{"formula": "cubic CdTe", "case": "temperature: 300", "xc": "Boltzmann equation in the hybrid HSE06", "Tr(κph)/3 at 300 K at the HSE06 level [W/m-K]": 6.85, "LTC in the most thermally resistive direction at 300 K from the phonon Boltzmann equation at the HSE06 level [W/m-K]": 6.85, "max/min LTC anisotropy at 300 K (DFT-HSE06 + BTE)": 1.00, "mean relative phonon linewidth at 300 K (BTE, HSE06) [%]": 2.20, "expt.": "thermal conductivity 0.06 W/(cm K), or 6 W/(m K) (298 K, approximate value)"}
{"formula": "Mn3NiP2", "sg": "Pmc21", "xc": "r²SCAN", "V/N [A^3/atom]": 13}